Simulation summary

compound	space group	theory	formation energy from the elements [eV per atom]
Mg2ZnCdHf2O8	Imm2	r2SCAN	-2.83
KAgZnSeS	P-1	PET-MAD-S 1.6 (machine-learned potential)	-0.87
Lu3GeS2	P-3m1	HSE06	-1.67
BaAu2Si2	I4/mmm	optPBE-vdW	-0.45